Calculated properties

## (CH3)3CNH2 on Ir(111) with 7.8 preadsorbed CO per nm², 1.03 nm² cell
RPBE//rev-vdW-DF2 results
remark: the same calculation in rev-vdW-DF2 missed its lab check on clean surfaces; the layer rearranges into a higher form than its reference, and a lower one may exist
chemisorption or physisorption energy (negative if bound): 1.14 eV
E_ads − E_ads(clean surface), positive if weaker: 1.56 eV

## MoO2(acac)2 adsorbed on Mo(110) precovered with 4.6 NH per nm², 1.75 nm² cell, acac: acetylacetonate
RPBE//rev-vdW-DF2 results
remark: the same calculation in rev-vdW-DF2 missed its lab check on clean surfaces
chemisorption or physisorption energy (negative if bound): -1.93 eV